Calculated properties

1. BiNd2 (I4/mmm, no. 139): r2SCAN+rVV10 (remark: 4f moments left out) magnetization M 0.26 μ_B/atom
2. NaCa2GdFe4Ti8O24 (Pm): r2SCAN+U bulk modulus B 171 GPa
3. Re2PbO8 (P-3m1, no. 164): optB86b-vdW magnetization M 0.00 μ_B/atom
4. CoZnS2 (P-4m2, no. 115): r²SCAN magnetization M 0.00 μ_B/atom